First-principles data

Compound  Space group  System  Functional  Remark  Principal value of A(⁶⁹Ga) closest to zero [MHz]  Gallium-69 hyperfine parameter along the principal axis of second-strongest coupling [MHz]  ⁶⁹Ga principal hyperfine coupling constant (largest in magnitude) [MHz]
wurtzite GaN  P63mc  B on Ga's site next to Cd on Ga's site, charge 0, spin 1/2, about C1 symmetry, nucleus: Ga with 4 N at 1.93 to 2.00 Å, 4.39 Å from the atom with the most spin  HSE06 hybrid DFT  the isotropic part lacks core polarization  -0.99  -1.07  19.9
β-Ga2O3  C2/m  Be on Ga's site, charge 0, spin 1/2, on the Ga site with 4 O at a mean 1.84 Å, about Cs symmetry, nucleus: Ga with 6 O at 1.92 to 2.09 Å, 2.09 Å from the atom with the most spin, mean of 2 alike  HSE06 hybrid DFT  the isotropic part lacks core polarization  -49.9  -50.2  -52.7
gallium(III) phosphide (GaP)  -  hafnium at the gallium position, charge 0, spin 1/2, about D2 symmetry, nucleus: Ga with 4 P at 2.35 to 2.36 Å, 3.9 Å from the atom with the most spin, mean of 4 alike, the higher in isotropic coupling's size of 2 such  HSE06 hybrid DFT  the isotropic part lacks core polarization  97.4  97.5  103